DFT results

Crystal, Symmetry, Case, experiment, Method, Remark, Result
trigonal Fe5Ge, P-3m1, -, -, r2SCAN, -, theoretical electronic band gap 0.00 eV
rhombohedral ScLiSe2, R-3m, -, -, r2SCAN, -, shear modulus G 33 GPa; Young's modulus 80 GPa
B2 FeCo, Pm-3m, -, "saturation moment per atom 2.5 μB (ordered CsCl type, 298 K, atomically ordered, approximate value)", OFR2, -, net spin moment 2.30 μB/atom
C14 Zn2Ti, P63/mmc, -, -, the RPA on formation and cohesion (on r2SCAN's orbitals), from hcp Ti, RPA energy of formation ΔEf -0.15 eV per atom
orthorhombic MgCaSrAs2, Cmc21, -, -, the RPA on formation and cohesion (on r2SCAN's orbitals), -, RPA atomization energy per atom 3.26 eV per atom; RPA energy of formation ΔEf -1.24 eV per atom
Y3IrGe3, C2/m, -, -, r2SCAN, -, bulk modulus B0 100 GPa
hexagonal Mo4N3, P63/mmc, "double counting: following, bands: r2scan, kelvin: 600", -, r2SCAN+DMFT at 600 K, -, magnetic-ion contribution to the states at the poorer edge of the DMFT gap (0 if there is no gap or a wide band sets it) 0.00 %
monoclinic TeBr, C2/m, -, -, "r2SCAN+rVV10, harmonic", -, "lowest optical phonon frequency ω_opt(Γ) in r2SCAN (< 0 if imaginary) 36 cm^-1; frequency of the top phonon branch at Γ at the r2SCAN level, ignoring LO-TO splitting 205 cm^-1; softest cell-doubling zone-boundary phonon in r2SCAN (imaginary frequencies given as negative) 14 cm^-1; frequency of the most unstable phonon mode from r2SCAN (negative, or 0 if all modes are stable) 0 cm^-1; phonon cutoff frequency from r2SCAN 226 cm^-1; r²SCAN mean phonon frequency 97 cm^-1"
Li4MgGe, P6/mmm, (10-11) surface, -, r2SCAN, -, surface formation energy 0.70 J m-2
rhombohedral In2Te2S, R3m, -, -, r2SCAN+rVV10, -, formation energy -0.49 eV per atom
tetragonal Sr2OTe, P4/nmm, -, -, HSE06, -, formation energy -2.36 eV per atom
orthorhombic ZnAsP, I212121, -, -, HSE06, -, theoretical electronic band gap 1.28 eV